First-principles data

Task: estimate the HSEsol result for NbVSi(001) surface (Pnma, No. 62) (film 11.8 angstroms in thickness).
Answer: DOS within ~0.2 eV of EF 0.409 states/eV per atom